First-principles data

formula  space group  system  method  remark  result  experimental value
Ti2MoFe  P2/m, #10  -  PBE  -  DOS near EF (about ±0.2 eV) 1.135 states/eV per atom; average band velocity magnitude at EF 3.089 10⁵ m/s; degree of spin polarisation around EF -1.75 %; highest spin moment of any atom 0.837 μB  -
FeCoNi2  Cm, #8  under biaxial strain of +3% in the (001) plane  LDA  doubtful  DOS near EF (about ±0.2 eV) 1.101 states/eV per atom  -
MgCu2  Fd-3m  at 15 GPa  RPBE  -  DOS near EF (about ±0.2 eV) 0.403 states/eV per atom  -
AuIn3  Immm, #71  -  PBEsol  -  DOS near EF (about ±0.2 eV) 0.392 states/eV per atom  -
InLiSe  P4/mmm, #123  -  PBEsol  -  DOS near EF (about ±0.2 eV) 0.339 states/eV per atom; average band velocity magnitude at EF 7.196 10⁵ m/s  -
NbReGe2Si2  Cm, #8  under biaxial strain of -0.5% in the (001) plane  PBE  -  DOS near EF (about ±0.2 eV) 0.232 states/eV per atom  -
L12 Fe3Ga  Pm-3m, #221  (001)-plane biaxial strain: +1.5%, cell clamped out of plane  PBEsol  -  DOS near EF (about ±0.2 eV) 0.478 states/eV per atom; average band velocity magnitude at EF 2.645 10⁵ m/s; degree of spin polarisation around EF -29.92 %; highest spin moment of any atom 2.354 μB; strain energy 5.647 meV atom⁻¹; half-trace of the in-plane stress tensor (compression negative) 5.430 GPa  unstrained Fe3Ga (Fm-3m): ordered moment = 2.18 μB (for Fe, 298 K, site D)
AgSb  P6_3/mmc, #194  -  r²SCAN  -  DOS near EF (about ±0.2 eV) 0.412 states/eV per atom; average band velocity magnitude at EF 8.229 10⁵ m/s  -